Computed values

Bi2MnO4 [P42/mbc] by HSE06 → calculated band gap Eg 1.8 eV